Computed values

Q: What does DFT-PBEsol give for tetragonal Pt3PdNi4 (No. 99)?
A: The Voigt–Reuss–Hill shear modulus is 96.59 GPa, the VRH Young's modulus is 255.7 GPa, the C11 is 389.2 GPa, the C12 is 156.0 GPa, the C13 is 201.2 GPa and the C33 is 288.9 GPa.

Q: What does PET-OMat-S (machine-learned potential) give for TaTiMo5Pd (Immm)?
A: The Voigt–Reuss–Hill shear modulus is 68.99 GPa, the VRH Young's modulus is 186.6 GPa, the Poisson's ratio (Hill) is 0.352, the vL (polycrystal) is 5.342 km/s, the transverse wave speed cT in a polycrystalline solid is 2.553 km/s and the Debye temperature from elastic constants is 339.4 K.

Q: What does PET-MAD-S 1.6 (machine-learned potential) give for tetragonal Cs2SnClBr5 (No. 107)?
A: The Voigt–Reuss–Hill shear modulus is 6.41 GPa, the VRH Young's modulus is 16.17 GPa, the C11 is 21.41 GPa, the C12 is 4.47 GPa, the C13 is 7.95 GPa and the C33 is 18.02 GPa.

Task: estimate the SevenNet-0 (machine-learned potential) result for monoclinic AuGe4P2 (No. 12).
Answer: Voigt–Reuss–Hill shear modulus 15.04 GPa, VRH Young's modulus 41.70 GPa, Poisson's ratio (Hill) 0.387, vL (polycrystal) 3.532 km/s, transverse wave speed cT in a polycrystalline solid 1.518 km/s and Debye temperature from elastic constants 188.2 K

Task: estimate the DFT-PBEsol result for orthorhombic In4AlP2Sb3 (No. 44).
Answer: Voigt–Reuss–Hill shear modulus 24.80 GPa, VRH Young's modulus 64.29 GPa, Poisson's ratio (Hill) 0.296, empirical Vickers hardness estimate 3.744 GPa, vL (polycrystal) 4.083 km/s and transverse wave speed cT in a polycrystalline solid 2.197 km/s

Task: estimate the PET-OMat-S (machine-learned potential) result for hexagonal SrAuP (No. 194).
Answer: Voigt–Reuss–Hill shear modulus 33.73 GPa, VRH Young's modulus 86.22 GPa, C11 137.3 GPa, C12 56.18 GPa, C13 36.48 GPa and C33 79.29 GPa

Q: What does PET-OMat-S (machine-learned potential) give for Cr4Cd2CAs (P-3m1) (remark: not the ground state; doubtful: it relaxed to a cell whose proportions differ from the given one's by over 8%)?
A: The Voigt–Reuss–Hill shear modulus is 45.92 GPa, the VRH Young's modulus is 111.6 GPa, the C11 is 121.7 GPa, the C12 is 31.11 GPa, the C13 is 38.78 GPa and the C33 is 128.6 GPa.

Q: What does PET-OMat-S (machine-learned potential) give for orthorhombic Mn4SSe3 (No. 38) (remark: not the ground state)?
A: The Voigt–Reuss–Hill shear modulus is 19.66 GPa, the VRH Young's modulus is 51.67 GPa, the Poisson's ratio (Hill) is 0.314, the vL (polycrystal) is 4.243 km/s, the transverse wave speed cT in a polycrystalline solid is 2.208 km/s and the Debye temperature from elastic constants is 251.1 K.